At the transition-state theory on r2SCAN+rVV10 (no better than guessing on published processes) level, the initial uptake of RuO4 after the inhibitor thiophene (100 Pa; a layer with a one-molecule gap in each cell wherever it stays) on bare Ru(0001) versus amorphous SiO2 with 4.1 OH per nm² (precursor at 10 Pa) (remark: this method missed its lab check on sticking probabilities; first steps on ideal surfaces, not a film's selectivity; one patch of a glass that a learned potential made; the limits are for a further step that takes 1 s or no time; the slab has a lower form; this approach missed its lab check on selectivity; uptake on Ru(0001) may be too high) shows a lower bound on the base-10 logarithm of the uptake rate on Ru(0001) relative to SiO2 at 150 °C of 11.3, a lower bound on the base-10 logarithm of the uptake rate on Ru(0001) relative to SiO2 at 250 °C of 10.0, a lower bound on the base-10 logarithm of the uptake rate on Ru(0001) relative to SiO2 at 350 °C of 9.1, an upper limit of the common logarithm of the uptake rate on Ru(0001) divided by that on SiO2, 150 °C of 23.4, an upper limit of the common logarithm of the uptake rate on Ru(0001) divided by that on SiO2, 250 °C of 22.0 and an upper limit of the common logarithm of the uptake rate on Ru(0001) divided by that on SiO2, 350 °C of 21.1.
According to ωB97M-V//r2SCAN+rVV10 with a CCSD(T) cluster correction, the etch step (*O)2SiF2 + HF(g) → (*O)SiF3 + *OH (HF breaking the Si-O back bond) on α-quartz SiO2(0001) with a geminal silanol density of 9.7 × 10^14 OH/cm² (1.44 nm² surface cell) (remark: not checked against measurements) has an initial-state adsorption energy E_ads (negative values indicate binding) of -0.63 eV and a reaction energy from the separated reactants to the product of -0.08 eV.
According to ωB97X-D3(BJ), gaseous MoPhCl5 (name: pentachloro(phenyl)molybdenum) has a maximum Cl-Mo-Cl angle of 160 deg.
According to r²SCAN, substitutional F (F_Al) in the off-centre configuration in zirconium trialuminide (I4/mmm, no. 139) (Al site (4e) in the ZrAl3-type structure) has a ΔV_rel, 200-site supercell of 3.8 Å³, a distance from the point-defect atom to the closest aluminum atom of 1.85 Å, a Δr(F), displacement of the defect atom from the site centre of 1.23 Å and a Bader charge of the F defect atom of -0.98 e.